Computed values

LiScC(001) (space group P4/nmm), differently terminated by r2SCAN -> E_surf 1.5 J m⁻²
Tl2Pb5Bi2Te10(0001) (space group R-3m) by r2SCAN -> E_surf 0.1 J m⁻²
Ba3GeO(120) (space group Pnma) by r²SCAN+rVV10 (remark: perhaps lowered by a distortion) -> E_surf 0.7 J m⁻²
fluorite-type yttrium dihydride(331) by r²SCAN+rVV10 -> E_surf 1.3 J m⁻²
Pt3P2(010) (space group Pccn) by r2SCAN -> E_surf 1.1 J m⁻²
CsPdTe(100) (space group P21/c) by r²SCAN+rVV10 -> E_surf 0.2 J m⁻²
Ba3Mo4Rh2P6(001) (space group I4/mmm) by PBE -> E_surf 0.6 J m⁻²
YAlGe(001) (space group Cmcm) by r2SCAN -> E_surf 1.2 J m⁻²
CsPt2As2(101) (space group I4/mmm) by r²SCAN+rVV10 (remark: perhaps lowered by a distortion) -> E_surf 0.5 J m⁻²
Ba4Pt3Au (space group P-3m1), (10-10) surface by r2SCAN -> E_surf 0.6 J m⁻²
Th2Zn(211) (space group I4/mcm) by PBE -> E_surf 1.1 J m⁻²
AcCuGe(10-12) (space group P63/mmc) by r2SCAN -> E_surf 1.0 J m⁻²
LiAuO2(100) (space group C2/m) by r²SCAN+rVV10 (remark: perhaps lowered by a distortion) -> E_surf 0.6 J m⁻²
Ba2CuO2Br(0001) (space group R-3m) by r²SCAN+rVV10 -> E_surf 0.6 J m⁻²
cubic perovskite barium zirconate(100), differently terminated by r²SCAN+rVV10 -> E_surf 1.6 J m⁻²
1T'''-molybdenum disulfide(0001) (space group P31m) by r²SCAN+rVV10 -> E_surf 0.2 J m⁻²
tetragonal Mo2B (space group I4/mcm), (112) surface by r²SCAN+rVV10 -> E_surf 3.6 J m⁻²
BaMgSbH(11-20) (space group P3m1) by r²SCAN+rVV10 -> E_surf 0.8 J m⁻²
NaAuGe(112) (space group Imm2) by PBE -> E_surf 0.5 J m⁻²
ordered Hg0.5Cd0.5O(11-1) (space group C2/m) by r²SCAN+rVV10 -> E_surf 0.6 J m⁻²
SrPd2As2(101) (space group I4/mmm) by r2SCAN -> E_surf 0.8 J m⁻²
Rb2Sn2O3(0001) (space group R-3m) by vdW-DF-cx -> E_surf 0.3 J m⁻²
LiAlGeO4(110) (space group Imma) by r2SCAN (remark: may be polar) -> E_surf 1.6 J m⁻²
LaBSe3(100) (space group Pna21) by r²SCAN+rVV10 -> E_surf 0.5 J m⁻²